Q: What does r2SCAN+U give for cubic BaVO₃?
A: The local magnetic moment on V is 0.94 μ_B and the local magnetic moment on O is -0.07 μ_B.

Task: estimate the HSE06 with spin–orbit coupling result for holes in monoclinic Na₅GaGe₂ (space group P2₁/m).
Answer: Seebeck coefficient at 600 K and a carrier concentration of 1e+18 cm⁻³ -59 μV K⁻¹, Seebeck coefficient at 600 K and a carrier concentration of 1e+19 cm⁻³ 439 μV K⁻¹, Seebeck coefficient at 600 K and a carrier concentration of 1e+20 cm⁻³ 285 μV K⁻¹ and Seebeck coefficient at 600 K and a carrier concentration of 1e+21 cm⁻³ 132 μV K⁻¹

Q: What does r2SCAN+U give for hexagonal Ba₂CrNbO₆ (space group P6₃/mmc) (at a temperature of 600 K)?
A: The lattice thermal conductivity κ_L is 2.8 W/(m·K), the monoisotopic lattice thermal conductivity is 2.8 W/(m·K), the lattice contribution to the thermal conductivity with 100 nm grains is 2.3 W/(m·K), the lattice component of thermal diffusivity is 0.97 mm²/s, the heat capacity at constant volume (C_v) is 2.88 MJ/(m³ K) and the heat-capacity-weighted anharmonic phonon linewidth as a percentage of frequency is 3.7.

Q: What does r2SCAN+U and HSE06 give for monoclinic Ca₂TiTaO₆ (space group C2/m)?
A: The highest LO frequency of the IR-active modes is 782 cm-1.